First-principles data

1. orthorhombic Sr2TiSnO6 (Amm2): r2SCAN calculated band gap 2.79 eV
2. rhombohedral Mg2SnGeO6 (R3), lattice fixed to that of Mg2TiGeO6: GW (G0W0@PBEsol) calculated band gap 5.45 eV